DFT results

rhombohedral Cd3Hg2SeTe4 in R3m, ε_biax = -2.4% in the (10-10) plane / Stillinger-Weber (force field) / volume 31.7 Å³ per atom
rhombohedral CdIn2SnO6 in R-3 / DFT-PBEsol (remark: doubtful) / static permittivity 12.8
tetragonal ScAuIn5 in P4/mmm / DFT-PBEsol / bulk modulus 68 GPa
tetragonal LiAgGa2Se4 in I-4 / MACE-MPA-0 (machine-learned potential) / shear modulus (Hill average) 16.56 GPa / Young's modulus (Hill average) 43.39 GPa / elastic constant C11 52.85 GPa / elastic constant C12 29.03 GPa / elastic constant C13 32.31 GPa / elastic constant C33 49.92 GPa
rhombohedral ZnCrF6 in R-3, under uniaxial strain of -1.2% in the [0001] direction / MACE-MPA-0 (machine-learned potential) / energy relative to the unstrained cell 0.360 meV/atom / uniaxial stress, positive in tension -0.711 GPa
orthorhombic TaPt in Cmcm, ε_biax = +3% in the (010) plane / PET-OMAD-S (machine-learned potential) / energy relative to the unstrained cell 33.05 meV/atom / mean in-plane stress, positive in tension 10.68 GPa
monoclinic Lu4S4TeSe in C2/m / rev-vdW-DF2 / volume 26.3 Å³ per atom
tetragonal Mg3ZrIr4 in P4/mmm, lattice fixed to that of Mg3TaIr4 / DFT (LDA) / density of states within about 0.2 eV of the Fermi level 0.349 states/eV per atom
tetragonal FeNiZn2 in P4/mmm / vdW-DF / density of states within about 0.2 eV of the Fermi level 0.545 states/eV per atom / mean Fermi velocity 4.136 10⁵ m/s / spin polarisation near the Fermi level -39.70 % / largest spin moment on one atom 2.505 μB
MgO in R3m / DFT-PBEsol / calculated band gap 3.45 eV [expt.: MgO (Fm-3m): band gap 7.83 eV]
orthorhombic Cs2VI3F in Immm / HISS / largest spin moment on one atom 2.492 μB
trigonal RbLiCdF6 in P312 / DFT-PBEsol / density of states within about 0.2 eV of the Fermi level 1.106 states/eV per atom / shear modulus (Hill average) 8.21 GPa / Young's modulus (Hill average) 22.18 GPa / elastic constant C11 37.64 GPa / elastic constant C12 24.61 GPa / elastic constant C13 16.63 GPa
hexagonal CsRbI2 in P-6m2 / DFT-PBEsol / volume 51.8 Å³ per atom
CrRh4CuGa2 in P4/mmm, at 2.5 GPa / DFT-HSE06 / net moment 0.00 μB per atom
CoIrGe2 in Pmc21 / DFT-PBEsol / bulk modulus 188 GPa
rhombohedral K2TlAsCl6 in R3 / SevenNet-l3i5 (machine-learned potential) / volume 33.0 Å³ per atom
orthorhombic BaMgSe2 in Cmcm / SOGGA (remark: without LO-TO splitting) / top optical phonon 319 cm⁻¹
rhombohedral Ga2AlIn2Sb5 in R3m / DFT-r2SCAN / lattice constant a 4.461 Å / lattice constant c 54.78 Å / density 5.302 g/cm³ / mean distance to the nearest neighbour 2.704 Å
cubic PtCu3 in Pm-3m / PET-OMAD-S (machine-learned potential) / volume 12.3 Å³ per atom
AgInSeTe in Cc / MACE-MPA-0+D3(BJ) (machine-learned potential) / volume 30.5 Å³ per atom
Mg2Hg2SSe3 in P3m1 / DFT-HSE06 / calculated smallest direct gap 1.027 eV
orthorhombic Ca2ZnO3 in Immm, lattice fixed to that of Sr2ZnO3 / DFT-HSE06 / calculated band gap 2.43 eV
CsMgN3O6 in R3 / DFT-PBEsol / shear modulus (Hill average) 15.69 GPa / Young's modulus (Hill average) 40.27 GPa / elastic constant C11 50.84 GPa / elastic constant C12 19.40 GPa / elastic constant C13 19.07 GPa
tetragonal Hg4S2SeTe in P-4m2 / DFT-PBEsol / energy of formation -0.17 eV per atom